When AlC4Zr6 (#63) is calculated with r²SCAN, the DOS(E_F) is 0.39 per eV per atom.
We ran r²SCAN+rVV10 on CsGeOS2Tl (#12) and found that its formation energy per atom is -1.14 eV per atom.
When Cu2InZr2 (#65) is calculated with r²SCAN, the stiffness coefficient c11 is 174 GPa, the stiffness coefficient c12 is 86.8 GPa, the stiffness coefficient c13 is 113 GPa, the stiffness coefficient c22 is 211 GPa, the stiffness coefficient c23 is 59.8 GPa and the stiffness coefficient c33 is 136 GPa.
We ran r²SCAN on Al2NNiTi3 (#227) (remark: metallic, and in good metals electrons carry most of the heat) and found that its carrier thermal conductivity at room temperature according to the Wiedemann–Franz law is 10 W m⁻¹ K⁻¹, its K/G is 1.31, its longitudinal sound velocity is 8.49 km s⁻¹, its transverse elastic wave velocity v_t is 5.23 km s⁻¹, its average sound speed v_avg is 5.77 km s⁻¹, its Debye characteristic temperature is 731 K and its amorphous limit of the lattice thermal conductivity is 1.9 W m⁻¹ K⁻¹.